When outward diffusion of O at the Si-terminated tetragonal WSi2(112) surface (the most weakly bound atom of an adsorbed layer of 4.8 O atoms/nm² (4 per cell), with the others left on the surface, from its most stable site 2.15 to 4.3 Å deep to that up to 2.15 Å deep) is calculated with rev-vdW-DF2 (remark: not checked against measurements; a lower route may have been missed), the overall barrier (without zero-point energy) is 0.68 eV and the zero-point correction to the barrier is -0.03 eV.
We ran r²SCAN on GaAlAs2 (P-4m2) with C on 6.25% of the Ga sites (6.8×10²⁰ cm⁻³) (ordered alloy, periodic array of neutral dopants, at the undoped r2SCAN lattice, no spin-orbit coupling) (remark: not checked against measurements) and found that its magnetic moment per dopant is 0.46 μB, its magnetic moment on C is 0.07 μB and its magnetic moment on C's neighbors is 0.09 μB.
When the reaction SnH4(g) → SnH3* + H* (dissociative adsorption) at the two atoms of one dimer (bare Ge and bare Ge) on otherwise Cl-saturated Ge(001)(2×1) (2.56 nm² simulation cell) is calculated with r2SCAN+rVV10 (remark: this method missed its lab check on barriers), the activation barrier (from the adsorbed state) is 0.21 eV, the transition-state energy (relative to the separated reactants) is -0.71 eV and the reverse barrier is 1.44 eV.
We ran r²SCAN on B substituting for Si at the coincidence interface of Si-terminated NiSi2(111) with Ta-terminated WC-type TaN(0001) (one solute atom per 0.88 nm², matched at 7:12 surface cells, rotated by 10.9°, TaN strained by -1% and -1%) (remark: this method missed its lab check; an idealized interface, with no sites tried inside the TaN; the host has moments that may be an artifact; the conductor would break within itself first) and found that its Rice-Wang change in the work of separation per solute atom (negative if embrittling) (solute on the TaN fracture surface) is 0.28 eV and its change in the work of separation per area (solute on the TaN fracture surface) is 0.05 J/m².
When the Li–P complex (Li_Ga–P_N) in gallium nitride (GaN) (charge +1, spin 1/2, about C1 symmetry, nucleus: Ga with 3 N at 1.92 to 1.95 Å and 1 P at 2.33 Å, 2.33 Å from the atom with the most spin, mean of 2 alike) is calculated with DD-PBE0 on HSE06 geometries (remark: this charge is never the stable one), the quadrupole coupling eQVzz/h of ⁶⁹Ga is 24.6 MHz and the net spin on the atom (in its Voronoi cell) is 0.030 electrons.
When the Ca–Ti complex (Ca_Ga–Ti_Ga) in β-gallium oxide in C2/m, No. 12 (charge +1, spin 1/2, on the Ga site with 6 O at a mean 2.00 Å and the Ga site with 6 O at a mean 2.00 Å, about C1 symmetry, nucleus: Ca with 6 O at 2.14 to 2.30 Å, part of the defect, 2.3 Å from the atom with the most spin) is calculated with DD-PBE0 on HSE06 geometries (remark: the sign means little, as η is near 1), the quadrupole coupling eQVzz/h of ⁴³Ca is -3.92 MHz.
When Ir diffusing by the vacancy mechanism in molybdenum disilicide (MoSi₂) in I4/mmm, No. 139 (substitutional on the Mo site, paired with V_Mo) is calculated with PBEsol on r2SCAN geometries (remark: not checked against measurements; may not be converged with the cell's size), the solute-vacancy binding energy (positive if they attract) is 0.32 eV.
We ran rev-vdW-DF2 on an ordered monolayer of the thiol C12H10S (R-SH → RS* + H*, R = biphenyl-4-yl, H* on a surface anion) on pristine (110) surface of rutile SnO₂ (molecular coverage 2.33 nm⁻², 1 per periodic cell) (remark: this kind of calculation missed its lab check; sensitive to the slab's thickness; such changes were mostly too negative) and found that its change in work function on coating (the step in the vacuum level, with no band bending) is -1.58 eV.